Simulation summary

Compound; Space group; Case; Method; Remark; Highest zone-center phonon [cm⁻¹]
Ta2NiCl12; P-1; -; rVV10; without LO-TO splitting; 393
HgCd2MgS4; P3m1; -; PET-OMat-S (machine-learned potential); without LO-TO splitting; 341
MgScPt2Ga2; P-3m1; -; PET-MAD-S 1.6 (machine-learned potential); without LO-TO splitting; 311
Bi2Al2Au5Co; P3m1; -; MACE-MPA-0 (machine-learned potential); without LO-TO splitting; 256
NbTaNa2O6; R3; -; MACE-MPA-0 (machine-learned potential); without LO-TO splitting; 906
niobium diboride; P6/mmm; keeping the CrB2 lattice; PBEsol; without LO-TO splitting; 1014
Cu4Ni3Ru; P-4m2; -; PET-OMat-S (machine-learned potential); without LO-TO splitting; 264
Co2Pd2Mn; I4mm; -; PBEsol; without LO-TO splitting; 264
HfZrCo4; F-43m; -; SevenNet-l3i5 (machine-learned potential); without LO-TO splitting; 286
Li3Ni2Au4; C2/m; -; PET-OMat-S (machine-learned potential); without LO-TO splitting; 409
CdRh6Ir; P4/mmm; -; PET-OMAD-S (machine-learned potential); without LO-TO splitting; 239
Cr2InLuO8; P-3m1; -; optB88-vdW; without LO-TO splitting; 993
IrPtCu3Al5; P4mm; -; MACE-MPA-0 (machine-learned potential); without LO-TO splitting; 347
Zn2Hg2CdS5; C2221; -; PET-OMAD-S (machine-learned potential); without LO-TO splitting; 318
Ag2Ba2S2Se; C2/m; -; PBEsol; without LO-TO splitting; 249
plutonium monosilicide; Pm-3m; -; GAM; without LO-TO splitting; 284